At the rev-vdW-DF2 level, the reaction Rh(CH2CHCH2)(CO)2* → Rh(CH2CHCH2)(CO)* + CO* on Si-terminated MnP-type RhSi(011) (axes b < a < c) precovered with 3.8 N(CH3)2 per nm² (lateral cell area: 1.58 nm²) shows a Rh-C distance in the transition state (breaking bond) of 3.44 Å, a magnitude of the transition state's imaginary frequency (rigid slab) of 142 cm-1, a net Bader charge on the adsorbate in the transition state of -1.48 e and a zero-point correction to the forward barrier of -0.05 eV.

At the ωB97M-V/SMD//B3LYP-D4 level, the first transition state in the aqueous cleavage of the Si-O bond of Si(CH2OH)(OH)2-OSiH3 (a cluster model of a low-k film or a silane's monolayer) by HF (3 further explicit waters, etchant at 1 mol/L, associative path; at this point: Si-F forms) shows a Si-O Wiberg bond order (bond to the leaving group) of 0.63, an intrinsic atomic orbital charge on the central Si of 1.79 e, an intrinsic atomic orbital charge on the leaving O of -1.03 e and a Si-F Wiberg bond order (forming bond) of 0.23.